First-principles data

Q: What does r2SCAN give for α-calcium pyrophosphate (absolute temperature 300 K)?
A: The percentage ratio of third-order to harmonic forces under classical thermal sampling is 13, the percentage contribution of four-phonon processes to the scattering of heat-carrying phonons is 18 and the wave-like tunneling share of κ_L in percent is 45.